Task: estimate the LAK on r2SCAN geometries result for an In atom (bonded to 6 O at 2.16 to 2.33 Å) in amorphous oxide of In and Zn in the atomic ratio 2:1 (defect-free, melt-quenched sample 4) (remark: such values missed their lab check, which had only other elements; a learned potential made the glass).
Answer: quadrupole coupling C_Q of ¹¹⁵In -70 MHz

Q: What does DFT-r2SCAN give for an In atom (with a share of the trapped electrons; neighbours O at 2.10, 2.13 and 2.16 Å; nearest metal Ga at 2.65 Å; 1.34 Å from the defect) at an O vacancy (charge 0; the missing O was bonded to 1 In and 2 Ga; nearest metals In at 1.3 Å, Ga at 1.8 Å, Ga at 2.4 Å, In at 3.3 Å and Zn at 3.5 Å) in amorphous oxide with a metal composition of In:Ga:Zn = 2:3:1 (remark: such values missed their lab check, which had only other elements; a learned potential made the glass; the sign means little, as η is near 1)?
A: The quadrupole coupling C_Q of ¹¹⁵In is -283 MHz and the field-gradient asymmetry η is 0.98.

Q: What does DFT-r2SCAN give for an In atom (neighbours O at 2.14, 2.16, 2.18, 2.18, 2.21 and 2.37 Å; nearest metal Ga at 2.97 Å; 3.99 Å from the defect) at an O vacancy (charge +2; the missing O was bonded to 3 Ga; nearest metals Ga at 1.4 Å, Ga at 2.2 Å, Ga at 2.4 Å, Ga at 3.4 Å and Ga at 3.5 Å) in amorphous oxide of In and Ga in the atomic ratio 1:5 (remark: such values missed their lab check, which had only other elements; a learned potential made the glass; the structure isn't a minimum in HSE06; includes a lasting rearrangement of the glass)?
A: The quadrupole coupling C_Q of ¹¹⁵In is -166 MHz and the field-gradient asymmetry η is 0.86.

Q: What does r2SCAN with semicore states give for an In atom (bonded to 6 O at 2.09 to 2.43 Å) in amorphous oxide with a metal composition of In:Ga:Zn = 3:2:1 (defect-free, melt-quenched sample 3) (remark: such values missed their lab check, which had only other elements; a learned potential made the glass; the sign means little, as η is near 1)?
A: The quadrupole coupling C_Q of ¹¹⁵In is 287 MHz.

Q: What does DFT-r2SCAN give for an In atom (bonded to 6 O; 3.70 Å from the defect) at interstitial H (charge -1; as a hydroxyl; nearest metals Zn at 2.5 Å, In at 2.6 Å, In at 2.8 Å, In at 2.9 Å and In at 3.3 Å) in amorphous oxide with a metal composition of In:Ga:Zn = 10:1:1 (remark: such values missed their lab check, which had only other elements; a learned potential made the glass; it may ionize in a larger cell; metals trap two of the electrons, and in HSE06 such forms are almost never as stable as charge +1)?
A: The quadrupole coupling C_Q of ¹¹⁵In is -140 MHz and the field-gradient asymmetry η is 0.23.

Q: What does DFT-r2SCAN give for an In atom (bonded to 6 O; 3.15 Å from the defect) at an O vacancy with one H 3.1 Å away (charge -1; as H on metal; the missing O was bonded to 1 In, 1 Ga and 2 Zn; the metals nearest to the vacant site are In at 1.7 Å, In at 2.1 Å, Zn at 2.2 Å, Ga at 2.7 Å and Zn at 3.2 Å) in amorphous oxide with a metal composition of In:Ga:Zn = 1:1:2 (remark: such values missed their lab check, which had only other elements; a learned potential made the glass; metals trap two of the electrons, and in HSE06 such forms are almost never as stable as charge +1; includes a lasting rearrangement of the glass)?
A: The quadrupole coupling C_Q of ¹¹⁵In is -268 MHz and the field-gradient asymmetry η is 0.75.

Q: What does r2SCAN with semicore states give for an In atom (bonded to 6 O at 2.11 to 2.42 Å) in amorphous oxide of In and Zn in the atomic ratio 5:1 (defect-free, melt-quenched sample 4) (remark: such values missed their lab check, which had only other elements; a learned potential made the glass)?
A: The quadrupole coupling C_Q of ¹¹⁵In is 196 MHz.

Task: estimate the DFT-r2SCAN result for an In atom (with a share of the trapped electrons; neighbours O at 2.10, 2.20, 2.25 and 2.63 Å; nearest metal In at 2.83 Å; 4.36 Å from the defect) at interstitial H (charge -1; as a hydroxyl; nearest metals Zn at 2.5 Å, Zn at 2.6 Å, In at 2.8 Å, Ga at 2.9 Å and Zn at 3.1 Å) in low-density amorphous InGaZnO$_{4}$ (5.24 g/cm³) (remark: such values missed their lab check, which had only other elements; a learned potential made the glass; the structure isn't a minimum in HSE06; metals trap two of the electrons, and in HSE06 such forms are almost never as stable as charge +1).
Answer: quadrupole coupling C_Q of ¹¹⁵In -366 MHz and field-gradient asymmetry η 0.75

Task: estimate the r2SCAN with semicore states result for an In atom (bonded to 6 O at 2.13 to 2.43 Å) in amorphous In-Ga oxide (In:Ga = 2:1) (defect-free, quenched sample 8) (remark: such values missed their lab check, which had only other elements; a learned potential made the glass).
Answer: quadrupole coupling C_Q of ¹¹⁵In 279 MHz

Task: estimate the LAK on r2SCAN geometries result for an In atom (bonded to 6 O; 3.17 Å from the defect) at interstitial H (charge +1; as a hydroxyl; nearest metals Ga at 2.4 Å, In at 2.5 Å, Zn at 2.6 Å, Zn at 2.7 Å and In at 3.2 Å) in amorphous oxide with a metal composition of In:Ga:Zn = 2:1:3 (remark: such values missed their lab check, which had only other elements; a learned potential made the glass; includes a lasting rearrangement of the glass).
Answer: quadrupole coupling C_Q of ¹¹⁵In -200 MHz

Task: estimate the HSE06 on r2SCAN geometries result for an In atom (bonded to 5 O; 2.72 Å from the defect) at interstitial H (charge +1; as a hydroxyl; nearest metals Zn at 2.4 Å, Zn at 2.5 Å, Zn at 2.5 Å, In at 2.6 Å and In at 2.7 Å) in amorphous oxide with a metal composition of In:Ga:Zn = 5:1:3 (remark: such values missed their lab check, which had only other elements; a learned potential made the glass; the structure isn't a minimum in HSE06; includes a lasting rearrangement of the glass).
Answer: quadrupole coupling C_Q of ¹¹⁵In -224 MHz

Task: estimate the LAK on r2SCAN geometries result for an In atom (bonded to 6 O at 2.10 to 2.36 Å) in amorphous oxide of In and Zn in the atomic ratio 1:3 (defect-free, melt-quenched sample 7) (remark: such values missed their lab check, which had only other elements; a learned potential made the glass).
Answer: quadrupole coupling C_Q of ¹¹⁵In -177 MHz

Q: What does r2SCAN with semicore states give for an In atom (bonded to 5 O at 2.08 to 2.20 Å) in amorphous oxide of In and Zn in the atomic ratio 1:2 (defect-free, melt-quenched sample 3) (remark: such values missed their lab check, which had only other elements; a learned potential made the glass)?
A: The quadrupole coupling C_Q of ¹¹⁵In is -212 MHz.

Task: estimate the LAK on r2SCAN geometries result for an In atom (bonded to 6 O at 2.04 to 2.33 Å) in amorphous In-Ga oxide (In:Ga = 3:1) (defect-free, quenched sample 6) (remark: such values missed their lab check, which had only other elements; a learned potential made the glass; the sign means little, as η is near 1).
Answer: quadrupole coupling C_Q of ¹¹⁵In 239 MHz

Task: estimate the LAK on r2SCAN geometries result for an In atom (bonded to 6 O at 2.10 to 2.27 Å) in amorphous In2O3 (defect-free, quenched sample 7) (remark: such values missed their lab check, which had only other elements; a learned potential made the glass).
Answer: quadrupole coupling C_Q of ¹¹⁵In -169 MHz

Q: What does DFT-r2SCAN give for an In atom (bonded to 5 O; 3.80 Å from the defect) at interstitial H (charge -1; as H on metal; nearest metals Zn at 1.6 Å, In at 2.0 Å, Zn at 2.4 Å, Zn at 2.6 Å and Zn at 3.2 Å) in amorphous oxide with a metal composition of In:Ga:Zn = 5:1:6 (remark: such values missed their lab check, which had only other elements; a learned potential made the glass; usually not the lowest form at this charge; includes a lasting rearrangement of the glass)?
A: The quadrupole coupling C_Q of ¹¹⁵In is -234 MHz and the field-gradient asymmetry η is 0.29.

Task: estimate the DFT-r2SCAN result for an In atom (bonded to 6 O; 3.11 Å from the defect) at interstitial H (charge -1; as H on metal; nearest metals In at 1.8 Å, In at 2.1 Å, Zn at 3.0 Å, In at 3.1 Å and In at 3.4 Å) in amorphous oxide with a metal composition of In:Ga:Zn = 4:1:1 (remark: such values missed their lab check, which had only other elements; a learned potential made the glass; usually not the lowest form at this charge).
Answer: quadrupole coupling C_Q of ¹¹⁵In 196 MHz and field-gradient asymmetry η 0.85

Task: estimate the LAK on r2SCAN geometries result for an In atom (bonded to 4 O; 2.45 Å from the defect) at interstitial H (charge +1; as a hydroxyl; nearest metals In at 2.4 Å, Ga at 2.4 Å, Ga at 2.5 Å, In at 2.6 Å and In at 3.8 Å) in amorphous oxide of In and Ga in the atomic ratio 1:1 (remark: such values missed their lab check, which had only other elements; a learned potential made the glass).
Answer: quadrupole coupling C_Q of ¹¹⁵In -223 MHz

Q: What does LAK on r2SCAN geometries give for an In atom (bonded to 6 O; 3.64 Å from the defect) at an O vacancy holding two H (charge +2; as one H on metal and a hydroxyl; the missing O was bonded to 2 In and 2 Zn; nearest metals Zn at 1.9 Å, In at 2.1 Å, Zn at 2.6 Å, In at 3.0 Å and In at 3.6 Å) in amorphous oxide of In and Zn in the atomic ratio 1:1 (remark: such values missed their lab check, which had only other elements; a learned potential made the glass)?
A: The quadrupole coupling C_Q of ¹¹⁵In is 65 MHz.

Task: estimate the LAK on r2SCAN geometries result for an In atom (neighbours O at 2.06, 2.08, 2.29 and 2.35 Å; H at 1.75 Å; nearest metal Zn at 3.14 Å; 1.75 Å from the defect) at an O vacancy holding one H (charge -1; as H on metal; the missing O was bonded to 4 In; nearest metals In at 2.1 Å, In at 2.1 Å, In at 2.5 Å, In at 2.6 Å and In at 2.8 Å) in amorphous In-Ga-Zn oxide (In:Ga:Zn = 3:1:1) (remark: such values missed their lab check, which had only other elements; a learned potential made the glass; it may ionize in a larger cell; metals trap two of the electrons, and in HSE06 such forms are almost never as stable as charge +1; the sign means little, as η is near 1).
Answer: quadrupole coupling C_Q of ¹¹⁵In 274 MHz and field-gradient asymmetry η 0.94